DFT results

1. monoclinic Sn2ZrS2Se4 (Cm, No. 8): rVV10 compression modulus 32 GPa
2. trigonal ZrHfSe2Te2 (P-3m1, No. 164): MS-B86bl mean density of states in a window of roughly ±0.4 eV centred on EF 0.193 states/eV per atom
3. Ir2Ti2Mg, (101) slab, about 11 Å thick (on the ordered crystal's own axes), with Rh for the outermost Ir: LDA vacuum work function 4.0 eV
4. trigonal HgCd7Se7Te (P3m1, No. 156), H_{i}[0] defect, 48-atom cell, from the pure elements: SG4 (remark: doubtful: it includes the strain energy of another functional's geometry) defect formation enthalpy ΔHf 1.5 eV
5. hexagonal InCuLu(10-10) (P-62m, No. 189), 12.6 Å film: GGA-PBEsol surface energy per unit area 1.6 J/m²
6. rhombohedral Ag2AuSr(11-20) (R3m, No. 160), 7.0 Å film: r²SCAN surface energy per unit area 0.8 J/m²
7. orthorhombic MnHfSi (Pnma, No. 62), As_{Si} defect, 12.5% As: r²SCAN mean density of states in a window of roughly ±0.4 eV centred on EF 0.640 states/eV per atom, spin polarisation of the electronic states near the Fermi level -14.98 %, net spin magnetisation per cell 19.32 μ_B, highest spin moment of any atom 2.717 μ_B
8. monoclinic RuSc2LiO6 (P21/c, No. 14), Zr_{Sc} defect, 1 in 8: GGA-PBEsol (remark: not the ground state) substitution energy -0.7 eV
9. orthorhombic RhTi3 (Cmcm, No. 63): rVV10 mean density of states in a window of roughly ±0.2 eV centred on EF 1.012 states/eV per atom
10. Rh4NiSi2 (R-3m), (10-11) surface, 10.3 Å film: HSE vacuum work function 4.3 eV
11. rhombohedral IrSr3LiO6 (R-3c, No. 167), Pd_{Ir} defect, 1 in 4: r²SCAN (remark: doubtful) substitution energy 0.9 eV
12. LaYSbBi (R3m), Se substituting for Sb, 1 in 7: r²SCAN mean density of states in a window of roughly ±0.4 eV centred on EF 0.141 states/eV per atom
13. trigonal Pt2SnS2Se4 (P3m1, No. 156), V_{Se}[0] defect (site 4 of 4), 36-atom cell, from the pure elements: rMS-RPBEl (remark: doubtful: it includes the strain energy of another functional's geometry) defect formation enthalpy ΔHf 1.6 eV
14. orthorhombic MnInScSe3(110) (Cmcm, No. 63), 11.1 Å film: HSE (remark: not the ground state) ionisation energy 4.8 eV
15. orthorhombic Cu6Ag(010) (Immm, No. 71), 5.2 Å film: vdW-DF-cx vacuum work function 4.3 eV
16. monoclinic Cu2BaSi (C2/m, No. 12): r²SCAN compression modulus 64 GPa
17. triclinic W3MoZr2O16 (P1, No. 1): r²SCAN ρ_calc 6.311 g/cm3, average nearest-neighbor distance ⟨dNN⟩ 1.842 Å, cell parameter a 7.016 Å, lattice parameter b 7.024 Å, cell parameter along the c axis 7.491 Å, average distance from Mo to its 5 nearest neighbors 1.882 Å
18. monoclinic cupric sulfate (P21/m, No. 11), two-dimensional crystal, 3 layers: r2SCAN+D3(BJ) (remark: not the ground state; doubtful) conduction-band effective mass 3.69 m₀
19. low-pressure magnesium boronitride, P_{N} defect (5-fold site), 1 in 24: LDA (remark: doubtful: it includes the strain energy of another functional's geometry) substitution energy 3.0 eV
20. Y4Ni8AlGaGe6 (I-42m): GGA-PBEsol compression modulus 136 GPa
21. hexagonal Zr3N2S (P63/mmc, No. 194): GGA-PBEsol mean density of states in a window of roughly ±0.4 eV centred on EF 0.301 states/eV per atom
22. monoclinic SnGe2Te6 (C2/c, No. 15): r²SCAN harmonic mean of the directional hole effective masses 0.489 m₀
23. tetragonal SnGaAu2La (P4/nmm, No. 129): MS1 (remark: doubtful: it includes the strain energy of another functional's geometry) formation energy from the elements -0.8 eV atom⁻¹
24. WMo3 (Fm-3m), (110) surface, 6.7 Å film: r2SCAN+SOC (remark: doubtful: it includes the strain energy of another functional's geometry) surface energy per unit area 3.3 J/m²
25. rhombohedral ZnCd4STe4(11-20) (R3m, No. 160), 8.9 Å film: WC (remark: doubtful: it includes the strain energy of another functional's geometry) surface energy per unit area 0.2 J/m²
26. SrScCuTe3 (P21/m): HSE formation energy from the elements -1.3 eV atom⁻¹
27. tetragonal Al6AgSr (P4/mmm, No. 123): HSE average volume per atom 21 Å³ per atom
28. orthorhombic ZnAgCuBr4 (P222, No. 16): HLE17 calculated band gap 2.7 eV
29. orthorhombic MoNb3ZrHfN6 (Amm2, No. 38): HSE03 (remark: doubtful: it includes the strain energy of another functional's geometry) formation energy referenced to the Amm2 phases of Hf2Nb3MoN6 and Zr2Nb3MoN6 1.481 meV/atom
30. tetragonal Fe5USi3 (P4/mmm, No. 123): GGA-PBEsol (remark: doubtful) cell parameter a 3.869 Å, cell parameter along the c axis 7.465 Å
31. orthorhombic AgFe2S3 (Cmce, No. 64), N_{S} defect (4-fold site), 1 in 12: r2SCAN+rVV10 mean density of states in a window of roughly ±0.4 eV centred on EF 0.655 states/eV per atom
32. Hf5CoZn4 (P4/mmm), (110) surface, 4.6 Å film: r2SCAN+rVV10 vacuum work function 4.2 eV